cubic PbZrO3 (Pm-3m) (started as Pmmm) was studied in GGA-PBE, where its ΔE (vs. Pm-3m phase) equals 0.00 meV/atom.